Formula & Symmetry & Functional & Remark & Net moment [μB/atom] \\
\hline
cubic La3PbI3 & I4_132, No. 214 & r²SCAN+rVV10 & - & 0.00 \\
cubic AgIrBaH6 & F-43m, No. 216 & PBEsol & - & 0.00 \\
cubic Co7Ti & Fm-3m, No. 225 & r2SCAN & - & 1.32 \\
rhombohedral VTi6O12 & R-3, No. 148 & r2SCAN & - & 0.26 \\
cubic PdWTi2 & Fm-3m, No. 225 & r2SCAN & - & 0.00 \\
Ir3Zn8 & C2/m & r2SCAN & - & 0.00 \\
hexagonal AlIrTh & P-62m, No. 189 & r2SCAN & - & 0.00 \\
rhombohedral Hf4Sc3NdO14 & R-3m, No. 166 & r2SCAN & 4f moments left out & 0.00 \\
BaCuSeF & P4/nmm & r2SCAN & - & 0.00 \\
monoclinic AlGaTe3 & Cc, No. 9 & HSE06 & - & 0.00 \\
tetragonal Pt4Zr3Sb4 & I-42m, No. 121 & r2SCAN & - & 0.00 \\
LiGd2S3 & C2/c & r²SCAN+rVV10 & - & 0.00 \\
rhombohedral MgBiO3 & R3, No. 146 & r2SCAN & - & 0.00 \\
claudetite II (arsenic trioxide) & - & r²SCAN+U & - & 0.00 \\
BaGaN & P4/nmm & r²SCAN+rVV10 & - & 0.00 \\
orthorhombic Sn7Ag24Fe & Imm2, No. 44 & LDA & the magnetic order is undecided & 0.10 \\